Calculated properties

compound  symmetry  system  theory  remark  result
bixbyite diindium trioxide  -  antimony atom occupying an indium lattice site, S6-symmetric In site, charge +2, no free-carrier scattering, 1e20 defects/cm³  HSE06 (partly with r²SCAN force constants) + T-matrix and Boltzmann transport  the same calculation in r2SCAN missed its lab check on dopants that give free carriers  mean phonon-defect scattering rate from the mass change alone (0.5 THz) 5.4e-05 ns⁻¹; mean phonon-defect scattering rate from the mass change alone (1 THz) 0.00089 ns⁻¹; mean phonon-defect scattering rate from the mass change alone (1.5 THz) 0.0050 ns⁻¹; mean phonon-defect scattering rate from the mass change alone (2 THz) 0.020 ns⁻¹; mean phonon-defect scattering rate from the mass change alone (3 THz) 0.37 ns⁻¹; mean phonon-defect scattering rate from the mass change alone (4 THz) 0.34 ns⁻¹
cubic boron monoarsenide  -  chromium atom occupying a boron lattice site, neutral, 3 unpaired electrons, 1e20 defects/cm³  PBEsol (partly with r²SCAN force constants) + T-matrix and Boltzmann transport  the same calculation in r2SCAN missed its lab check; leaves out scattering by the defect's spin or reorientation; from a small supercell, whose images affect the defect strongly; rough, as an atom is too loosely held to be harmonic  mean phonon-defect scattering rate from the mass change alone (1.5 THz) 0.083 ns⁻¹; mean phonon-defect scattering rate from the mass change alone (2 THz) 0.30 ns⁻¹; mean phonon-defect scattering rate from the mass change alone (3 THz) 2.4 ns⁻¹; mean phonon-defect scattering rate from the mass change alone (4 THz) 16 ns⁻¹; mean phonon-defect scattering rate from the mass change alone (6 THz) 11 ns⁻¹; mean phonon-defect scattering rate from the mass change alone (8 THz) 4.4 ns⁻¹
zinc-blende indium monophosphide  F-43m  rhenium atom occupying an indium lattice site, neutral, 1e20 defects/cm³  PBEsol (partly with r²SCAN force constants) + T-matrix and Boltzmann transport  the same calculation in r2SCAN missed its lab check; from a small supercell, whose images affect the defect strongly  mean phonon-defect scattering rate from the mass change alone (0.5 THz) 0.026 ns⁻¹; mean phonon-defect scattering rate from the mass change alone (1 THz) 0.88 ns⁻¹; mean phonon-defect scattering rate from the mass change alone (1.5 THz) 23 ns⁻¹; mean phonon-defect scattering rate from the mass change alone (2 THz) 14 ns⁻¹; mean phonon-defect scattering rate from the mass change alone (3 THz) 1.8 ns⁻¹
3C-SiC  F-43m  Ni on Si's site, charge +2, no free-carrier scattering, 1e20 defects/cm³  PBEsol (partly with r²SCAN force constants) + T-matrix and Boltzmann transport  the same calculation in r2SCAN missed its lab check on dopants that give free carriers; from a small supercell, whose images affect the defect strongly  mean phonon-defect scattering rate from the mass change alone (2 THz) 0.099 ns⁻¹; mean phonon-defect scattering rate from the mass change alone (3 THz) 0.62 ns⁻¹; mean phonon-defect scattering rate from the mass change alone (4 THz) 2.7 ns⁻¹; mean phonon-defect scattering rate from the mass change alone (6 THz) 41 ns⁻¹; mean phonon-defect scattering rate from the mass change alone (8 THz) 89 ns⁻¹; mean phonon-defect scattering rate from the mass change alone (12 THz) 40 ns⁻¹
cubic diamond (carbon)  -  substitutional hydrogen impurity, neutral, 1 unpaired electron, H relaxed off the site, 1e20 defects/cm³  r²SCAN + T-matrix and Boltzmann transport  this method missed its lab check; leaves out scattering by the defect's spin or reorientation  mean phonon-defect scattering rate from the mass change alone (4 THz) 0.034 ns⁻¹; mean phonon-defect scattering rate from the mass change alone (6 THz) 0.17 ns⁻¹; mean phonon-defect scattering rate from the mass change alone (8 THz) 0.51 ns⁻¹; mean phonon-defect scattering rate from the mass change alone (12 THz) 2.4 ns⁻¹; mean phonon-defect scattering rate from the mass change alone (16 THz) 8.1 ns⁻¹; mean phonon-defect scattering rate from the mass change alone (24 THz) 37 ns⁻¹
beta-trisilicon tetranitride  -  boron atom occupying a silicon lattice site, charge -1, no free-carrier scattering, 1e20 defects/cm³  r²SCAN + T-matrix and Boltzmann transport  this method missed its lab check on dopants that give free carriers; this method makes the pure crystal's conductivity far too high  mean phonon-defect scattering rate from the mass change alone (2 THz) 0.047 ns⁻¹; mean phonon-defect scattering rate from the mass change alone (3 THz) 0.30 ns⁻¹; mean phonon-defect scattering rate from the mass change alone (4 THz) 0.72 ns⁻¹; mean phonon-defect scattering rate from the mass change alone (6 THz) 3.8 ns⁻¹; mean phonon-defect scattering rate from the mass change alone (8 THz) 13 ns⁻¹; mean phonon-defect scattering rate from the mass change alone (12 THz) 22 ns⁻¹
wurtzite aluminium nitride  P63mc  bismuth atom occupying an aluminum lattice site, neutral, 1e20 defects/cm³  r²SCAN + T-matrix and Boltzmann transport  this method missed its lab check  mean phonon-defect scattering rate from the mass change alone (2 THz) 11 ns⁻¹; mean phonon-defect scattering rate from the mass change alone (3 THz) 260 ns⁻¹; mean phonon-defect scattering rate from the mass change alone (4 THz) 450 ns⁻¹; mean phonon-defect scattering rate from the mass change alone (6 THz) 81 ns⁻¹; mean phonon-defect scattering rate from the mass change alone (8 THz) 56 ns⁻¹; mean phonon-defect scattering rate from the mass change alone (12 THz) 77 ns⁻¹
wurtzite GaN  P63mc  Ru on Ga's site, charge +1, no free-carrier scattering, 1e20 defects/cm³  r²SCAN + T-matrix and Boltzmann transport  this method missed its lab check on dopants that give free carriers  mean phonon-defect scattering rate from the mass change alone (1 THz) 0.0095 ns⁻¹; mean phonon-defect scattering rate from the mass change alone (1.5 THz) 0.053 ns⁻¹; mean phonon-defect scattering rate from the mass change alone (2 THz) 0.19 ns⁻¹; mean phonon-defect scattering rate from the mass change alone (3 THz) 1.5 ns⁻¹; mean phonon-defect scattering rate from the mass change alone (4 THz) 13 ns⁻¹; mean phonon-defect scattering rate from the mass change alone (6 THz) 13 ns⁻¹